Computed values

Formula  Symmetry  Case  Functional  Remark  Result
L12 TiCo3  Pm-3m  Re substituting for Co, 16.7% Re  DFT (PBEsol)  -  average distance from the dopant site to its 12 nearest neighbors 2.546 Å; relative change in volume per atom 4.906 %
indium bismuthide (11-20) surface  No. 187  film 5.1 angstroms in thickness  HSE06 hybrid DFT  doubtful  N(E) within ~0.2 eV of EF 0.464 states/eV per atom
CoIr2Mo  No. 139  -  r2SCAN meta-GGA  -  cell parameter a 3.832 Å; cell parameter along the c axis 7.498 Å
RuN2  Pnnm  (100) surface, 4.1 Å film  r2SCAN meta-GGA  -  N(E) within ~0.2 eV of EF 0.604 states/eV per atom
CaIn6Y  No. 123  point defect La_Y, substitution level 1/4  r2SCAN meta-GGA  -  cell parameter a 4.670 Å; cell parameter along the c axis 9.322 Å; average distance from the dopant site to its 12 nearest neighbors 3.344 Å; relative change in volume per atom 1.324 %
AsMgPd2  -  film, in (001) orientation,, slab thickness of about 8 Å, surface indexed in the ordered cell  HSE06 hybrid DFT  -  E_vac − EF 4.6 eV
La2Mg (100) surface  No. 63  film 3.8 angstroms in thickness  r2SCAN meta-GGA  doubtful  N(E) within ~0.2 eV of EF 1.469 states/eV per atom
CaGa2Pt2Sc  No. 164  point defect Nb_Sc, substitution level 1/6  r²SCAN+SOC  doubtful: it includes the strain energy of another functional's geometry  substitution energy E_sub 1.7 eV